1. Ti3C2O (C2/m): r2SCAN+D3(BJ) density of states within about 0.4 eV of the Fermi level 0.324 states/eV per atom
2. P3 Ti5 (P6_3/mcm), V_{Ti}× (8-fold site), 32 atoms/cell: HSEsol density of states within about 0.4 eV of the Fermi level 0.615 states/eV per atom
3. BaMn2Ge2 (I4/mmm), Y substituting for Ba, 1 in 5: PBEsol density of states within about 0.4 eV of the Fermi level 0.677 states/eV per atom, spin polarisation near the Fermi level -34.18 %, net spin moment of the cell 20.68 μB, largest spin moment on one atom 2.324 μB
4. Cu4 Y1 (Fmmm): BLYP density of states within about 0.4 eV of the Fermi level 0.447 states/eV per atom
5. Co4 Fe3 Ge1 (P4/mmm): PBEsol density of states within about 0.4 eV of the Fermi level 0.868 states/eV per atom, spin polarisation near the Fermi level -55.20 %, largest spin moment on one atom 2.812 μB
6. Hf3Ti5Co4Au4 (Cm): BEEF-vdW density of states within about 0.4 eV of the Fermi level 0.833 states/eV per atom
7. C1 Si5 (P-3m1), B_{C}, 1/6 substitution: PBEsol density of states within about 0.4 eV of the Fermi level 0.110 states/eV per atom
8. YNi4B (P6/mmm), C substituting for B, 25% C: TPSS density of states within about 0.4 eV of the Fermi level 0.557 states/eV per atom